Computed values

crystal & space group & system & method & remark & formation enthalpy [eV] \\
\hline
Al$_5$GaAs$_5$Sb & Pm & neutral $\mathrm{V_{As}}$ (site 4 of 5), 48-atom supercell, elemental reference states & DFT-HSE06 & doubtful: it includes the strain energy of another functional's geometry & 4.6 \\
Cu$_4$CaSi$_3$ & P4/mmm & neutral $\mathrm{V_{Si}}$ (5-fold site), 32-atom supercell, elemental reference states & DFT-PBEsol & - & 2.1 \\